First-principles data

At the SOGGA level, Pb<sub>7</sub>SnS<sub>8</sub> (space group Fm-3m, no. 225) shows an incompressibility of 61 GPa.

According to PET-OMat-S (machine-learned potential), BaSrMgS2I2 (space group Cmcm) has an incompressibility of 29 GPa.

At the PET-OMat-S (machine-learned potential) level, Fe<sub>4</sub>Ir<sub>2</sub>GaGe (space group P-4m2, no. 115) shows an incompressibility of 173 GPa.

According to PET-MAD-S 1.6 (machine-learned potential), TaW7 (space group I4/mmm) has an incompressibility of 221 GPa.

At the PET-OMat-S (machine-learned potential) level, SnHg2STe2 (space group P-3m1) shows an incompressibility of 46 GPa.

At the HSE06 level, MoRu<sub>4</sub>Al<sub>3</sub> (space group P4/mmm, no. 123) shows an incompressibility of 255 GPa.

At the PBEsol level, W<sub>3</sub>As<sub>4</sub> (space group I4/mmm, no. 139) shows an incompressibility of 159 GPa.

According to PET-OMAD-S (machine-learned potential), PbZnSSe (space group P2/m) has an incompressibility of 59 GPa.

According to SevenNet-0 (machine-learned potential), Heusler MnCo<sub>2</sub>Si has an incompressibility of 199 GPa.

At the PET-MAD-S 1.6 (machine-learned potential) level, PbSn<sub>2</sub>HgSe<sub>4</sub> (space group Cmmm, no. 65) shows an incompressibility of 53 GPa.

At the r²SCAN level, TiFe4Al8 (space group I4/mmm) (at 5 GPa) (remark: doubtful) shows an incompressibility of 149 GPa.

According to MACE-MPA-0 (machine-learned potential), Pt<sub>2</sub>Si (space group I4/mmm, no. 139) (remark: doubtful) has an incompressibility of 192 GPa.

At the PET-OMAD-S+D3(BJ) (machine-learned potential) level, ZrMo<sub>2</sub>S<sub>8</sub> (space group P-3m1, no. 164) (remark: doubtful: the cell is unstable against strain in DFT) shows an incompressibility of 33 GPa.

According to SevenNet-0 (machine-learned potential), Sr<sub>2</sub>Ag<sub>2</sub>SeTeF<sub>2</sub> (space group Cmm2, no. 35) has an incompressibility of 47 GPa.

At the MACE-MPA-0 (machine-learned potential) level, PbSi<sub>4</sub>O<sub>9</sub> (space group C2, no. 5) shows an incompressibility of 137 GPa.

According to MACE-MPA-0 (machine-learned potential), VIrSi (space group P-62m, no. 189) has an incompressibility of 221 GPa.